Calculated properties

| Formula | Space group | experiment | Method | Incompressibility [GPa] |
|---|---|---|---|---|
| zinc-blende InAs | F-43m | bulk modulus = 60 GPa (zincblende) | PBE0 | 60 |